DFT results

* Ru₅Si₃ [Pbam], iron substituting for ruthenium (next to 7 Ru and 6 Si), sublattice concentration 1/20: r2SCAN density of states within about 0.4 eV of the Fermi level 0.617 states/eV per atom, spin polarisation near the Fermi level -1.90 %, net spin moment of the cell 3.251 μB, largest spin moment on one atom 2.863 μB
* Mo [Im-3m], cadmium on a lattice site, sublattice concentration 1/32: PBEsol (remark: doubtful) density of states within about 0.4 eV of the Fermi level 0.622 states/eV per atom
* Hf₂CN [R3m]: HSEsol density of states within about 0.4 eV of the Fermi level 0.268 states/eV per atom
* ordered Mg₂.₅Zn₀.₅Ag₂ [P4/mmm], neutral vacant magnesium site (site 3 of 3), 40-site supercell: r2SCAN density of states within about 0.4 eV of the Fermi level 0.268 states/eV per atom
* PdAgF4 [P21/c], neutral Pd interstitial, 24-atom cell: r2SCAN (remark: doubtful: the average over energy may be far from the value at the Fermi level itself, and can even change the other way) density of states within about 0.4 eV of the Fermi level 0.362 states/eV per atom
* Ti₆CoGa₂ [P-62m]: LDA density of states within about 0.4 eV of the Fermi level 1.158 states/eV per atom, shear modulus (Hill average) 64.88 GPa, Young's modulus (Hill average) 169.6 GPa, elastic constant C11 242.2 GPa, elastic constant C12 118.1 GPa, elastic constant C13 95.58 GPa
* Pt₂PdF₉ [P321], neutral platinum self-interstitial, 36-site supercell: PBEsol (remark: doubtful: a missing or small moment may come from starting with too little spin, or none) density of states within about 0.4 eV of the Fermi level 0.385 states/eV per atom
* ZrTe₂ [P6₃mc], arsenic substituting for tellurium (site 2 of 2), sublattice concentration 1/16: r2SCAN+D3(BJ) (remark: doubtful: the average over energy may be far from the value at the Fermi level itself, and can even change the other way) density of states within about 0.4 eV of the Fermi level 0.237 states/eV per atom
* La₄BiAsSe₂ [P2/m], lead substituting for bismuth, with 16.7% lead: HISS density of states within about 0.4 eV of the Fermi level 0.313 states/eV per atom
* MnFe₆Pt₃Ni₄ [P4mm], cobalt substituting for iron (site 4 of 6), with 16.7% cobalt: HISS (remark: doubtful: the cell isn't fully relaxed) density of states within about 0.4 eV of the Fermi level 0.273 states/eV per atom, spin polarisation near the Fermi level -22.03 %, net spin moment of the cell 27.08 μB, largest spin moment on one atom 4.141 μB
* Pt₃NiCu₄ [Amm2], neutral vacant copper site (next to 7 Cu, 1 Ni and 4 Pt), 32-site supercell: r2SCAN+rVV10 density of states within about 0.4 eV of the Fermi level 0.804 states/eV per atom, spin polarisation near the Fermi level -32.19 %, net spin moment of the cell 3.798 μB, largest spin moment on one atom 0.775 μB
* TiTa3Mo4 [P4/mmm], neutral Mo-on-Ti antisite, 32-atom cell: PBEsol density of states within about 0.4 eV of the Fermi level 0.861 states/eV per atom
* TiRu₃Al₂ [P4/mmm]: rMS-RPBEl density of states within about 0.4 eV of the Fermi level 0.616 states/eV per atom
* PuSi [Pnma], germanium substituting for silicon, with 25% germanium: HSE06 density of states within about 0.4 eV of the Fermi level 0.323 states/eV per atom, spin polarisation near the Fermi level 14.60 %, net spin moment of the cell 23.64 μB, largest spin moment on one atom 5.086 μB
* MnFe₂PtNi₂ [Pm]: PBEsol density of states within about 0.4 eV of the Fermi level 0.946 states/eV per atom, spin polarisation near the Fermi level -11.86 %, shear modulus (Hill average) 91.20 GPa, Young's modulus (Hill average) 234.4 GPa, largest spin moment on one atom 3.225 μB, Poisson's ratio (Hill average) 0.285
* Hf₃Pt₂Ag₃ [P-62m]: r2SCAN+rVV10 density of states within about 0.4 eV of the Fermi level 0.490 states/eV per atom